We ran Stillinger-Weber (force field) on Zn2STe (P3m1, #156) (+2% axial strain in the [11-20] direction) and found that its lowest optical phonon frequency at Γ (imaginary shown as negative) is 49.36 1/cm.
We ran DFT-r2SCAN on Fe2Zn2OSe3 (C222, #21) and found that its volume per atom is 19.2 A^3/atom.